Task: estimate the rev-vdW-DF2 result for SrGaSn3 in I4mm (remark: doubtful: this method may have relaxed the cell to another structure than the given one).
Answer: volume 29.9 Å^3/atom

Task: estimate the DFT-r2SCAN result for MgIr2Ga in P4/mmm, tetragonal.
Answer: E_form -0.51 eV/atom

Q: What does DFT-r2SCAN give for Pb6S5Se in P-3m1?
A: The wavenumber of the lowest-lying optical phonon at the Brillouin zone centre (negative if imaginary) is 23.91 1/cm.

Q: What does DFT-PBEsol give for AuSiAs in R3m, rhombohedral?
A: The stiffness matrix element C13 is 39.93 GPa, the stiffness matrix element C33 is 320.8 GPa, the stiffness matrix element C44 is 12.02 GPa and the Hill-averaged Poisson ratio is 0.309.